Computed values

compound	symmetry	theory	result
Ba2Ca2BiSbSe	I4mm, No. 107	r²SCAN + SOC	valence spin splitting 0.00 meV; conduction spin splitting 0.00 meV
rubidium silver thorium telluride (Rb2Ag2ThTe4)	C2/m, No. 12	r²SCAN + SOC	valence spin splitting 0.00 meV; valence spin splitting coefficient α 0.00 eV Å; conduction spin splitting 0.00 meV; conduction spin splitting coefficient α 0.00 eV Å
AgInSeS	I2_12_12_1, No. 24	r²SCAN + SOC	valence spin splitting 4 meV; valence spin splitting coefficient α 0.14 eV Å; conduction spin splitting 0.00 meV; conduction spin splitting coefficient α 0.09 eV Å
CsCdAsS3	P2_1/c, No. 14	r²SCAN + SOC	valence spin splitting 0.00 meV; valence spin splitting coefficient α 0.00 eV Å; conduction spin splitting 0.00 meV; conduction spin splitting coefficient α 0.00 eV Å
C14H9ClN2O2S	P-1, No. 2	r²SCAN + SOC	valence spin splitting 0.00 meV; valence spin splitting coefficient α 0.00 eV Å; conduction spin splitting 0.00 meV; conduction spin splitting coefficient α 0.00 eV Å
potassium aluminum hydride (K3Al2H9)	P6_3/mmc, No. 194	r²SCAN + SOC	valence spin splitting 0.00 meV; valence spin splitting coefficient α 0.00 eV Å; conduction spin splitting 0.00 meV; conduction spin splitting coefficient α 0.00 eV Å
Cs4Ti3S14	C2/c	r²SCAN + SOC	valence spin splitting 0.00 meV; valence spin splitting coefficient α 0.00 eV Å; conduction spin splitting 0.00 meV; conduction spin splitting coefficient α 0.00 eV Å
sodium cobalt sulfide (NaCoS2)	P-3m1, No. 164	r²SCAN + SOC	valence spin splitting 0.00 meV; valence spin splitting coefficient α 0.00 eV Å; conduction spin splitting 0.00 meV; conduction spin splitting coefficient α 0.00 eV Å
hexagonal InGaO3	P6_3/mmc, No. 194	r²SCAN + SOC	valence spin splitting 0.00 meV; valence spin splitting coefficient α 0.00 eV Å; conduction spin splitting 0.00 meV; conduction spin splitting coefficient α 0.00 eV Å
bismuth aluminum oxide (BiAlO4)	Cmmm, No. 65	r²SCAN + SOC	valence spin splitting 0.00 meV; valence spin splitting coefficient α 0.00 eV Å; conduction spin splitting 0.00 meV; conduction spin splitting coefficient α 0.00 eV Å
BaBi2F12	P1	r²SCAN + SOC	valence spin splitting 13 meV; valence spin splitting coefficient α 0.06 eV Å; conduction spin splitting 0.00 meV
Li4P2O7	C2/c, No. 15	r²SCAN + SOC	valence spin splitting 0.00 meV; valence spin splitting coefficient α 0.00 eV Å; conduction spin splitting 0.00 meV; conduction spin splitting coefficient α 0.00 eV Å
Zr2At3Br3	P-62m, No. 189	r²SCAN + SOC	valence spin splitting 0.00 meV; conduction spin splitting 1 meV; conduction spin splitting coefficient α 0.07 eV Å
Cs2BeGeO4	Fddd, No. 70	r²SCAN + SOC	valence spin splitting 0.00 meV; valence spin splitting coefficient α 0.00 eV Å; conduction spin splitting 0.00 meV; conduction spin splitting coefficient α 0.00 eV Å
cesium potassium cadmium chloride (Cs3K3CdCl8)	R-3m, No. 166	r²SCAN + SOC	valence spin splitting 0.00 meV; valence spin splitting coefficient α 0.00 eV Å; conduction spin splitting 0.00 meV; conduction spin splitting coefficient α 0.00 eV Å
AcCoH6	R-3m	r²SCAN + SOC	valence spin splitting 0.00 meV; valence spin splitting coefficient α 0.00 eV Å; conduction spin splitting 0.00 meV; conduction spin splitting coefficient α 0.00 eV Å
silver palladium gold oxide (AgPdAuO4)	Imma, No. 74	r²SCAN + SOC	valence spin splitting 0.00 meV; valence spin splitting coefficient α 0.00 eV Å; conduction spin splitting 0.00 meV; conduction spin splitting coefficient α 0.00 eV Å
YSeCl	Pmmn, No. 59	r²SCAN + SOC	valence spin splitting 0.00 meV; valence spin splitting coefficient α 0.00 eV Å; conduction spin splitting 0.00 meV; conduction spin splitting coefficient α 0.00 eV Å
Lu2Ti2O5Se2	I4/mmm, No. 139	r²SCAN + SOC	valence spin splitting 0.00 meV; valence spin splitting coefficient α 0.00 eV Å; conduction spin splitting 0.00 meV; conduction spin splitting coefficient α 0.00 eV Å
Rb2KMg2H7	I4/mmm	r²SCAN + SOC	valence spin splitting 0.00 meV; valence spin splitting coefficient α 0.00 eV Å; conduction spin splitting 0.00 meV; conduction spin splitting coefficient α 0.00 eV Å
C4H7N3O5S	Cc, No. 9	r²SCAN + SOC	valence spin splitting 0.00 meV; conduction spin splitting 0.00 meV
RbV3O6(SeO3)2	P6_3, No. 173	r²SCAN + SOC	valence spin splitting 0.00 meV; conduction spin splitting 0.00 meV
BaMgBe2(BO3)2F2	P-3c1	r²SCAN + SOC	valence spin splitting 0.00 meV; valence spin splitting coefficient α 0.00 eV Å; conduction spin splitting 0.00 meV; conduction spin splitting coefficient α 0.00 eV Å
NaW2O5(AsO4)	P212121	r²SCAN + SOC	valence spin splitting 0.00 meV; conduction spin splitting 0.00 meV; conduction spin splitting coefficient α 0.06 eV Å